According to HSE06, Ca2HfZrTe6 (P2_1/c, No. 14) (remark: doubtful: it includes the strain energy of another functional's geometry) has an alloy formation enthalpy from the Pnma parent compounds CaHfTe3 and CaZrTe3 of -0.297 meV atom⁻¹.